Computed values

We ran r2SCAN+rVV10 on As1 In3 S6 (P$\bar{1}$) and found that its volume per atom is 22.2 A^3/atom.

We ran DFT-r2SCAN on Cu2VO5 (P-3m1) (remark: the magnetic order is undecided) and found that its total magnetic moment per atom is 0.12 μB per atom.

We ran DFT-r2SCAN on Bi6 Ir1 O12 (P$\bar{1}$) and found that its volume per atom is 14.8 A^3/atom.

When B2 Mg3 N4 (Pmm2) is calculated with DFT-r2SCAN, the total magnetic moment per atom is 0.00 μB per atom.